crystal, symmetry, system, theory, remark, result
ScV2B6, P6/mmm, "(10-10) surface, 4.5 Å film", SevenNet-l3i5 (machine-learned potential), -, surface energy 3.6 J/m²
BaCuCrTe3, P21/m, -, GGA-PBEsol, -, elastic Debye temperature 198.8 K
AuTa5 (100) surface, Cmmm, 6.9 Å film, GGA-PBEsol, -, surface energy 2.8 J/m²
ordered InAs0.25Sb0.75, I-42m, -, r2SCAN meta-GGA, -, elastic constant C44 30.77 GPa; Poisson's ratio (Hill average) 0.283; Vickers hardness (empirical estimate) 3.544 GPa; longitudinal speed of sound in a polycrystal 3.727 km/s; transverse speed of sound in a polycrystal 2.051 km/s; elastic Debye temperature 211.2 K
Al2Cu4Zr3 (001) surface, C2/m, 14.1 Å film, r2SCAN meta-GGA, -, mean distance to the nearest neighbour 2.524 Å; distance between the film's outermost nuclei 11.87 Å; shortest distance between two atoms 2.374 Å
SnCu3, P63/mmc, "Mn on the Cu site (Mn_{Cu}), 5.56% Mn", r2SCAN meta-GGA, -, density of states within about 0.4 eV of the Fermi level 0.281 states/eV per atom; spin polarisation near the Fermi level -3.96 %; net spin moment of the cell 3.929 μB; largest spin moment on one atom 3.914 μB
BeLiAs (11-20) surface, P63mc, 5.8 Å film, PBEsol+D3(BJ), doubtful: it includes the strain energy of another functional's geometry, surface energy 1.5 J/m²
AlGa3P2As2, Pm, "neutral interstitial Li atom (Li_{i}), 32-atom cell, from the pure elements", WC, doubtful: it includes the strain energy of another functional's geometry, defect formation energy 0.7 eV
Nb2PtS4Se2, C2/m, "isolated sheet, 1 layer", SOGGA, doubtful: it includes the strain energy of another functional's geometry, energy of formation -0.8 eV per atom
FeRhNi2, I4/mmm, -, r²SCAN+rVV10, -, density of states within about 0.4 eV of the Fermi level 0.587 states/eV per atom; spin polarisation near the Fermi level -41.11 %; largest spin moment on one atom 3.242 μB
Sr2TeBr2, R-3m, "isolated sheet, 1 layer", rVV10, -, cleavage energy 0.2 J/m²
Pd3CuGa2, P4/mmm, "(110) surface, 4.4 Å film", r2SCAN meta-GGA, -, surface energy 1.1 J/m²